* CaYSe2F (space group P4/nmm), neutral F vacancy, 30-atom cell: HSE06 calculated largest energy gap near the Fermi level 0.603 eV, calculated occupied-unoccupied gap 0.000 eV
* MgCd3Ta2Pd18 (space group I4mm): HSE06 calculated bandgap energy 0.00 eV
* sodium barium ruthenium oxide (NaBa2RuO6) (space group Fm-3m, no. 225), (110) surface, thickness t = 11.6 Å: SevenNet-l3i5 (machine-learned potential) specific surface energy 0.58 J m⁻²
* Ta8RuAlC6 (space group P-6m2): PBEsol compression modulus 275 GPa
* Ga3InN2As2(11-20) slab (space group P3m1, no. 156), thickness t = 9.1 Å: HSE06 calculated bandgap energy 0.55 eV
* perovskite gadolinium indate(001) slab, thickness t = 8.3 Å: r2SCAN total magnetic moment per atom 1.40 μB/atom
* ScSbS3 (space group C2/m, no. 12): LDA (remark: doubtful: it includes the strain energy of another functional's geometry) formation energy per atom -1.08 eV/atom
* yttrium zinc selenide (Y4ZnSe3) (space group Pm-3m, no. 221), Ni dopant on a Zn site (NiZn), substituted fraction x = 1/4: r2SCAN a-axis lattice constant 5.777 Å, average nearest-neighbor distance at the 6-coordinate dopant site 2.796 Å, atomic volume change ΔΩ/Ω0 -0.764 %
* Nb12Al5SiC6 (space group P-62m): PBEsol electronic DOS in a window of about ±0.4 eV centered on the Fermi energy 0.365 states/eV per atom, energy of mixing ΔE_mix (reference states: Nb2AlC and Nb2SiC, both in space group P63/mmc) 5.632 meV atom⁻¹
* MgBi2Te4, Sn substituting for Bi in a sheet, 1 in 8: r2SCAN (remark: doubtful: the moment doesn't fit the electron count, so bands are partly filled on this k-mesh) total spin magnetic moment of the cell 0.556 Bohr magnetons, largest single-site spin moment (m_max) 0.080 Bohr magnetons
* pentaniobium trisilicide (space group Fmmm, no. 69), Bi dopant on a Si site (BiSi) (site 3 of 3), substituted fraction x = 1/12: HSE06 electronic DOS in a window of about ±0.4 eV centered on the Fermi energy 0.357 states/eV per atom
* Bi2OSF2(110) slab (space group Pmc2_1, no. 26), thickness t = 10.3 Å: HSE06 electron affinity 3.86 eV
* Ca2Ni3ZnSi4 (space group C222), Fe substituting for Ni (4-fold site), 1 in 9: HSE06 (remark: doubtful) substitution energy E_sub 0.61 eV
* titanium palladium germanide (Ti2PdGe2) (space group P4/mbm, no. 127): optB88-vdW electronic DOS in a window of about ±0.4 eV centered on the Fermi energy 0.716 states/eV per atom
* cesium lead chromium chloride (Cs2PbCrCl6) (space group I4/m, no. 87), Sb dopant on a Pb site (SbPb), substituted fraction x = 1/4: HSE06 (remark: doubtful: the run may have ended in a false, metastable or unconverged electronic or spin state) electronic DOS in a window of about ±0.4 eV centered on the Fermi energy 0.110 states/eV per atom
* Sn2ZrS5Se (space group Cm, no. 8): LDA (remark: doubtful) orientationally averaged effective hole mass (harmonic average) 0.360 m_e